{"formula": "AsBi3S6", "sg": "No. 8", "xc": "GGA-PBEsol", "a [Å]": 19.14, "cell parameter along the b axis [Å]": 10.83, "length of lattice vector c [Å]": 13.53}
{"formula": "CoPd2Ti3", "sg": "No. 123", "case": "(110) slab, 7.9 Å film", "xc": "r2SCAN meta-GGA", "density of states within about 0.2 eV of the Fermi energy [states/eV per atom]": 0.722, "spin polarization near E_F [%]": 25.63, "largest local magnetic moment (spin contribution) [μB]": 1.571}